Simulation summary

* amorphous SiO2/largely crystalline HfO2 with a layer of Sc-Ga oxide containing 75% Sc and 25% Ga: DFT (r2SCAN) (remark: a learned potential made the glass) threshold shift -0.206 V, added thickness 2.116 Å, energy per cation from its crystalline oxide 0.262 eV
* ZrO2 with a crystalline Nb3TaN4 overlayer, with 2 interfacial O atoms per nm²: DFT (r2SCAN) (remark: a learned potential made the glass; this method failed its lab check) effective work function 4.207 eV